DFT results

Formula & Space group & System & Theory & Calculated band gap E$_g$ [eV] \\
\hline
hexagonal LaCo$_2$ (11$\bar{2}$0) & P6/mmm, #191 & thickness t = 5.8 Å & r2SCAN meta-GGA & 0.00 \\